Formula	Symmetry	Case	Functional	Remark	Result
U3Si(101) surface	No. 140	film 9.7 angstroms in thickness	MS-B86bl	-	DOS near EF (about ±0.2 eV) 2.565 states/eV per atom
ScPd4Au3(100) surface	No. 139	film 6.1 angstroms in thickness	r²SCAN	-	DOS near EF (about ±0.2 eV) 0.379 states/eV per atom
Zr2TaC2N	P3m1	(11-20) surface, 8.1 Å film	GGA-PBEsol	-	DOS near EF (about ±0.2 eV) 0.362 states/eV per atom
D024 ZrPd3(0001) surface	-	film 11.5 angstroms in thickness	GGA-PBEsol	-	DOS near EF (about ±0.2 eV) 0.207 states/eV per atom
Sr2AgGa	Amm2	(010) surface, 9.1 Å film	BLYP	doubtful	DOS near EF (about ±0.2 eV) 0.747 states/eV per atom
LaPd2Au(001) surface	No. 51	film 20.5 angstroms in thickness	GGA-PBEsol	-	DOS near EF (about ±0.2 eV) 0.389 states/eV per atom
Ti4Ir3	-	(10-10) film, about 13 Å thick, with Zr for the outermost Ti	HISS	-	DOS near EF (about ±0.2 eV) 0.421 states/eV per atom
Sc2Fe2CSn2(010) surface	No. 12	film 5.1 angstroms in thickness	r²SCAN+rVV10	-	DOS near EF (about ±0.2 eV) 0.476 states/eV per atom; spin polarization ratio near the Fermi energy -14.63 %; largest single-site spin moment (m_max) 2.419 Bohr magnetons
CaNi3Sb2(100) surface	No. 12	film 14.2 angstroms in thickness	TASK	-	DOS near EF (about ±0.2 eV) 0.614 states/eV per atom
Hf2Al(100) surface	No. 140	film 6.8 angstroms in thickness	BLYP	-	DOS near EF (about ±0.2 eV) 0.881 states/eV per atom
Y2Nb2C3	No. 12	-	HSE	-	DOS near EF (about ±0.2 eV) 0.322 states/eV per atom
Ag3CuAl2	-	slab cut parallel to the (110) plane, approximately 9 Å thick, indexed in the ordered unit cell, with Ir on the outermost Ag sites	HISS	doubtful	DOS near EF (about ±0.2 eV) 0.399 states/eV per atom
ScRu2Bi(110) surface	No. 225	film 9.1 angstroms in thickness	r²SCAN	doubtful	DOS near EF (about ±0.2 eV) 0.570 states/eV per atom
Li2NbF6(10-10) surface	No. 162	film 17.1 angstroms in thickness	r²SCAN	-	DOS near EF (about ±0.2 eV) 1.474 states/eV per atom
HfZr2MoC4(010) surface	No. 12	film 6.4 angstroms in thickness	v2-sregTM	-	DOS near EF (about ±0.2 eV) 0.366 states/eV per atom
CaZnIn(10-10) surface	No. 189	film 12.6 angstroms in thickness	vdW-DF2	-	DOS near EF (about ±0.2 eV) 0.607 states/eV per atom
YNiSn	P-62m	(10-10) surface, 18.7 Å film	optPBE-vdW	-	DOS near EF (about ±0.2 eV) 0.581 states/eV per atom
Pd7Cu5	C2/m	(100) surface, 3.6 Å film	r²SCAN+SOC	doubtful	DOS near EF (about ±0.2 eV) 1.138 states/eV per atom
MgGa12	Im-3	(001) surface, 7.7 Å film	mTASK	doubtful	DOS near EF (about ±0.2 eV) 0.318 states/eV per atom
ScCuGe(10-10) surface	No. 189	film 11.1 angstroms in thickness	HSE	-	DOS near EF (about ±0.2 eV) 0.150 states/eV per atom
ZrNb2C2	-	(100) film, about 10 Å thick (on the ordered crystal's own axes), with Si for the outermost C	HSE	-	DOS near EF (about ±0.2 eV) 0.367 states/eV per atom
Pd6AuZn2	-	(010) film, about 11 Å thick ({001} on the underlying tetragonal axes), with Ni for the outermost Pd	GGA-PBEsol	-	DOS near EF (about ±0.2 eV) 1.219 states/eV per atom; spin polarization ratio near the Fermi energy -54.12 %; largest single-site spin moment (m_max) 0.465 Bohr magnetons
Ti3Ni3GeSi2	-	slab cut parallel to the (10-10) plane, approximately 10 Å thick, indexed in the ordered unit cell, with V on the outermost Si sites	HSE	-	DOS near EF (about ±0.2 eV) 0.322 states/eV per atom; spin polarization ratio near the Fermi energy 28.67 %; largest single-site spin moment (m_max) 2.264 Bohr magnetons
MnAu3(100) surface	No. 139	film 4.0 angstroms in thickness	BEEF-vdW	-	DOS near EF (about ±0.2 eV) 0.401 states/eV per atom; spin polarization ratio near the Fermi energy -20.97 %; largest single-site spin moment (m_max) 4.147 Bohr magnetons
Nb5Ge	No. 65	-	HSE	-	DOS near EF (about ±0.2 eV) 0.562 states/eV per atom
Zr4NiAg(101) surface	No. 124	film 4.1 angstroms in thickness	GGA-PBEsol	-	DOS near EF (about ±0.2 eV) 1.409 states/eV per atom
FeCoGaSi(110) surface	No. 216	film 5.9 angstroms in thickness	DFT-LDA	-	DOS near EF (about ±0.2 eV) 0.985 states/eV per atom
La3B2N4(100) surface	No. 71	film 7.2 angstroms in thickness	GGA-PBEsol	-	DOS near EF (about ±0.2 eV) 0.353 states/eV per atom
PdNi5	P-3m1	(10-10) surface, 4.4 Å film	GGA-PBEsol	-	DOS near EF (about ±0.2 eV) 1.846 states/eV per atom; spin polarization ratio near the Fermi energy -80.37 %; largest single-site spin moment (m_max) 0.858 Bohr magnetons
AgIn5	-	(010) film, about 13 Å thick, with Pb for the outermost In	optB88-vdW	doubtful	DOS near EF (about ±0.2 eV) 0.489 states/eV per atom
Y2PdAg(110) surface	No. 123	film 9.9 angstroms in thickness	GGA-PBEsol	doubtful	DOS near EF (about ±0.2 eV) 0.678 states/eV per atom
HfVGa	-	slab cut parallel to the (100) plane, approximately 9 Å thick, indexed in the ordered unit cell, with Si on the outermost Ga sites	GGA-PBEsol	-	DOS near EF (about ±0.2 eV) 1.065 states/eV per atom; spin polarization ratio near the Fermi energy 4.09 %; largest single-site spin moment (m_max) 0.440 Bohr magnetons